DFT results

Within DFT-PBEsol, CoCrTa2 (Fm-3m) is found to have a formation energy of -0.10 eV per atom. Within DFT-r2SCAN, PtAgCsF6 (P312) is found to have a formation energy of -1.90 eV per atom. Within DFT (LDA), Hg6S3SeTe2 (C2/m) (remark: doubtful: it includes the strain energy of another functional's geometry) is found to have a formation energy of -0.24 eV per atom. Within DFT-HSE06, CsKPt3Se4 (Fmm2) is found to have a formation energy of -0.87 eV per atom. Within DFT-PBEsol, Cu3WMo2Ti3Hf3 (Imm2) is found to have a formation energy of -0.06 eV per atom. In2Sc2YN5 (Imm2) was studied in DFT-r2SCAN, where its formation energy equals -1.21 eV per atom. CdCa2Sr (P4mm) was studied in DFT-r2SCAN, where its formation energy equals -0.18 eV per atom. RuCaO4 (I41/a) was studied in r2SCAN+rVV10, where its formation energy equals -1.83 eV per atom. Cu2LaBaSb2 (P-3m1) was studied in DFT-HSE06 (remark: doubtful: it includes the strain energy of another functional's geometry), where its formation energy equals -0.91 eV per atom. Within SG4, InAgTiMg (P4mm) is found to have a formation energy of -0.12 eV per atom. Zn3CdSSe3 (P3m1) was studied in PET-MAD-S 1.6 (machine-learned potential), where its formation energy equals -0.84 eV per atom. Within RPA@r2SCAN, scandium oxide (Sc2O3) (P63/mmc) is found to have a formation energy of -3.73 eV per atom. In the lab, Sc2O3 (cubic, Ia-3) shows a formation enthalpy of -1909 kJ/mol. Within DFT-HSE06, Al5GaN3As3 (P3m1) (remark: doubtful: it includes the strain energy of another functional's geometry) is found to have a formation energy of -0.60 eV per atom. Within DFT-HSE06, MnNb2O6 (C2/m) is found to have a formation energy of -2.61 eV per atom. Within DFT-r2SCAN, Cd2As2O7 (C2/c) is found to have a formation energy of -1.42 eV per atom. SrBa3SbBr5 (Imm2) was studied in DFT-r2SCAN, where its formation energy equals -2.31 eV per atom. RhZr3Hf2 (R-3m) was studied in DFT-r2SCAN, where its formation energy equals -0.22 eV per atom. Within DFT-r2SCAN, Nb2Ti2CN (Pm) is found to have a formation energy of -0.98 eV per atom. Within rVV10, NaSbOCl4 (C2/m) is found to have a formation energy of -1.24 eV per atom. Within rSCAN, Hf4SiC2S (P-6m2) is found to have a formation energy of -1.21 eV per atom. Within optB86b-vdW, In2Cu2SO3 (Cm) (remark: doubtful: it includes the strain energy of another functional's geometry) is found to have a formation energy of -1.01 eV per atom. Within MACE-MPA-0 (machine-learned potential), ScYTe (P4/nmm) is found to have a formation energy of -0.93 eV per atom. Within PET-OMat-S (machine-learned potential), Cd4MgZnSe5Te (Cm) is found to have a formation energy of -0.68 eV per atom. Within mBEEF, Al2GaAg2 (P2/m) is found to have a formation energy of 0.03 eV per atom.